Calculated properties

Calculations on an ordered monolayer of the phosphonic acid C6H7O3P (R-PO(OH)2 → RPO3H* + H*, R = phenyl, H* on a surface anion) on clean α-Al₂O₃(11̄02) surface (molecular coverage 4.11 nm⁻², 2 per periodic cell) with optB88-vdW on rev-vdW-DF2 geometries (remark: not checked against measurements; protons moved, so the layer isn't quite the equation's product) yield a monolayer formation energy per molecule from the uncoated substrate and the vapor (negative values favorable) of -4.66 eV.
With BEEF-vdW on rev-vdW-DF2 geometries, we obtain for an ordered monolayer of the phosphonic acid C6H6F9O3P (R-PO(OH)2 → RPO3H* + H*, R = 1H,1H,2H,2H-perfluorohexyl, H* on a surface anion) on bare AlN(101̄0) surface (molecular coverage 2.59 nm⁻², 2 per periodic cell) (remark: not checked against measurements; protons moved, so the layer isn't quite the equation's product) a monolayer formation energy per molecule from the uncoated substrate and the vapor (negative values favorable) of -6.59 eV.
Calculations on an ordered monolayer of the phosphonic acid C11H25O4P (R-PO(OH)2 → RPO3H* + ½ H2, R = 11-hydroxyundecyl) on bare Rh(111) (4.02 molecules per nm², 1 per cell) with r²SCAN+rVV10 on rev-vdW-DF2 geometries (remark: not checked against measurements) yield a monolayer formation energy per molecule from the uncoated substrate and the vapor (negative values favorable) of -2.74 eV and a WF of the uncoated surface of 5.25 eV.
With BEEF-vdW on rev-vdW-DF2 geometries, we obtain for an ordered monolayer of the carboxylic acid C12H22O2 (R-COOH → RCOO* + ½ H2, R = undec-10-enyl) on clean Al(111) (molecular coverage 3.63 nm⁻², 1 per periodic cell) (remark: not checked against measurements; a thicker slab binds a little more weakly) a monolayer formation energy per molecule from the uncoated substrate and the vapor (negative values favorable) of -2.31 eV.
With rev-vdW-DF2, we obtain for an ordered monolayer of the alcohol C12H26O (R-OH → RO* + H*, R = dodecyl, H* on a surface anion) on uncoated rutile-phase SnO₂(110) (molecular coverage 3.11 nm⁻², 2 per periodic cell) (remark: not checked against measurements; sensitive to the slab's thickness) a monolayer formation energy per molecule from the uncoated substrate and the vapor (negative values favorable) of -2.61 eV and a SAM formation energy per area vs the unfunctionalized surface and gas-phase precursor (favorable when negative) of -8.1 eV/nm².
Calculations on an ordered monolayer of the alcohol C10H5F17O (R-OH → RO* + H*, R = 1H,1H,2H,2H-perfluorodecyl, H* on a surface anion) on uncoated rutile-phase TiO₂(110) (molecular coverage 2.61 nm⁻², 1 per periodic cell) with BEEF-vdW on rev-vdW-DF2 geometries (remark: not checked against measurements; sensitive to the slab's thickness) yield a monolayer formation energy per molecule from the uncoated substrate and the vapor (negative values favorable) of -1.66 eV.
Calculations on an ordered monolayer of the thiol C6H6S (R-SH → RS* + H*, R = phenyl, H* on a surface anion) on bare tetragonal SrTiO3(001), TiO2-ended (molecular coverage 3.3 nm⁻², 1 per periodic cell) with r²SCAN+rVV10 on rev-vdW-DF2 geometries (remark: not checked against measurements) yield a monolayer formation energy per molecule from the uncoated substrate and the vapor (negative values favorable) of -1.69 eV.
Calculations on an ordered monolayer of the alcohol C8H18O (R-OH → RO* + H*, R = octyl, H* on a surface anion) on bare (1̄11)-oriented monoclinic ZrO₂ surface (molecular coverage 4.51 nm⁻², 2 per periodic cell) with BEEF-vdW on rev-vdW-DF2 geometries (remark: not checked against measurements; protons moved, so the layer isn't quite the equation's product) yield a monolayer formation energy per molecule from the uncoated substrate and the vapor (negative values favorable) of -1.26 eV.